{"compound": "Mg2Cd3TeS4", "space_group": "#8", "method": "HSE", "computed min. direct gap [eV]": 1.88}